Computed values

Calculations on the (10-10) face of HfTiN2 (No. 164) (7.9 Å slab) with GGA-PBE yield a near-Fermi-level density of states (DOS, window half-width ≈ 0.2 eV) of 0.397 states/eV per atom.
Calculations on a neutral Sc vacancy (site 1 of 2) in Sc3AlN4 (R-3m) (32-atom cell, from the pure elements) with PW91 (remark: doubtful: it includes the strain energy of another functional's geometry) yield an E_f of 9.28 eV.
With SCAN, we obtain for the (010) surface of Al3PAs2 (Cc) (11.9 Å film) a calculated direct band gap of 1.700 eV.
With DFT-LDA, we obtain for LaNi2As2 (No. 129) a near-Fermi-level density of states (DOS, window half-width ≈ 0.4 eV) of 0.509 states/eV per atom.
With PET-OMAD-S (machine-learned potential), we obtain for Sb substituting for Sn (Sb_Sn) in SnCoO2 (No. 166) (1/7 substitution) a substitutional energy of 0.49 eV.
Calculations on In substituting for Mo (In_Mo) (site 3 of 4) in Mo4S5Se3 (No. 156) (1/12 substitution) with PBE+D3(BJ) yield a lattice parameter a of 3.240 Å, a unit cell dimension c of 24.41 Å, a mean distance between the dopant and its 6 nearest neighbours of 2.612 Å and a ΔV_atom/V_atom of 1.912 %.
With PBE+D3, we obtain for neutral Zn on the Si site (Zn_Si) in Zn2SiO4 phase II (28 atoms/cell) a total spin moment per cell of 2 μB and a maximum site-projected spin moment of 0.372 μB.
Calculations on Li3Ga2AlO6 (C2/m) with GGA-PBEsol yield a volume per atom of 8.6 Å3/atom.
With PBE+D3, we obtain for AgCu2AuSn2 (No. 107) a calculated VBM–CBM gap of 0.00 eV.
Calculations on neutral Ti on the Zr site (Ti_Zr) in ZrTiO4 (No. 119) (biaxially strained by +1.6% in the (001) plane, supercell of 30 atoms, pure-element chemical potentials) with RPBE (remark: doubtful: it includes the strain energy of another functional's geometry) yield an E_f of 0.97 eV.
Calculations on Ti3Co2NiSi3 (No. 38) with GGA-PBEsol yield a lattice parameter a of 3.667 Å, a cell length b of 10.32 Å, a unit cell dimension c of 6.004 Å, a density ρ of 5.911 g/cm3, a mean nearest-neighbour distance of 2.389 Å and a shortest interatomic distance of 2.302 Å.
Calculations on a neutral Zr interstitial in HfZrO4 (P-4m2) (24-atom cell) with GGA-PBEsol yield a maximum change in position of a host atom of 0.209 Å.
With GGA-PBEsol, we obtain for the neutral Cd vacancy (V_Cd) in chalcopyrite CdSnAs2 (relative to the pure elements, supercell of 32 atoms) an E_f of 2.00 eV.
With optB88-vdW, we obtain for the (11-20) face of B2NP (No. 156) (8.7 Å slab) a VBM depth below vacuum of 4.99 eV.
With SevenNet-0 (machine-learned potential), we obtain for Ga substituting for Al (Ga_Al) (next to 8 Al, 2 Ti and 2 W) in TiWAl6 (No. 12) (1/18 substitution) (remark: doubtful: it relaxed to a cell whose proportions differ from the given one's by over 8%) a substitutional energy of 0.18 eV.
With r2SCAN+D3(BJ), we obtain for Ga2AlAs3 (Pm) a hole effective mass (harmonic mean over directions) of 0.168 mₑ.
With PET-OMat-S (machine-learned potential), we obtain for the (11-20) face of hcp Y (3.6 Å slab) a surface energy σ of 1.06 J/m².
With rev-vdW-DF2, we obtain for the neutral B vacancy (V_B) (site 2 of 2) in BN (No. 187) (36 atoms/cell) a mean outward displacement of first-shell atoms from the defect site of 0.108 Å and a maximum change in position of a host atom of 0.108 Å.
With r2SCAN+D3(BJ), we obtain for a freestanding sheet of orthorhombic Sb2Se3 (No. 62) (2L) an electron effective mass of 0.20 mₑ.
Calculations on the (010) face of NbSn2 (No. 70) (7.4 Å slab) with GGA-PBE yield a mean nearest-neighbour distance of 2.839 Å, an extent of the slab's atomic coordinates along the surface normal of 6.147 Å and a shortest interatomic distance of 2.769 Å.
With GGA-PBEsol, we obtain for the (100) face of TiVO4 (No. 119) (7.5 Å slab) a net spin moment of 0.12 μ_B/atom.
Calculations on Au5Cd8 (I-43m) with r²SCAN yield a formation energy of -0.16 eV atom⁻¹.
Calculations on the neutral Zr vacancy (V_Zr) in a sheet of ZrS2 (biaxial ε_∥ = -0.75%, cell size 36 atoms, S-rich chemical potentials) with r²SCAN (remark: doubtful: it includes the strain energy of another functional's geometry) yield an E_f of 4.79 eV.
Calculations on the (111) surface of VIr3 (Pm-3m) (8.8 Å film) with PET-MAD-S 1.6 (machine-learned potential) yield a surface energy σ of 2.71 J/m².
With PBEsol+D3(BJ), we obtain for the (110) face of chalcopyrite CaGeN2 (7.7 Å slab) (remark: doubtful: it includes the strain energy of another functional's geometry) a surface energy σ of 1.85 J/m².
With HSE, we obtain for the (11-20) face of Hg2STe (No. 156) (8.8 Å slab) a calculated direct band gap of 1.544 eV.
With r2SCAN+D3(BJ), we obtain for InGa3Te2S2 (No. 156) a lattice parameter a of 3.909 Å and a unit cell dimension c of 16.44 Å.
Calculations on Cu substituting for Li (Cu_Li) (next to 1 Cd, 10 Li and 3 Zn) in Li6CdZn (No. 166) (1/24 substitution) with PET-OMat-S (machine-learned potential) yield a substitutional energy of 0.00 eV.
With PW91, we obtain for the (100) face of CoNiB2 (No. 12) (3.6 Å slab) a near-Fermi-level density of states (DOS, window half-width ≈ 0.2 eV) of 0.603 states/eV per atom.
Calculations on the (11-20) surface of SiC (P-6m2) (9.3 Å film) with HSE03 yield a VBM depth below vacuum of 5.36 eV. Measurements on SiC (cubic, F-43m) find an ionisation energy of 7 eV (photoemission threshold).
Calculations on the (111) face of fluorite-type PtSn2 (11.2 Å slab) with GGA-PBEsol yield a mean nearest-neighbour distance of 2.751 Å, an extent of the slab's atomic coordinates along the surface normal of 9.264 Å and a shortest interatomic distance of 2.702 Å.
With PET-OMAD-S (machine-learned potential), we obtain for a freestanding sheet of SiSe2 a formation energy of -0.41 eV atom⁻¹.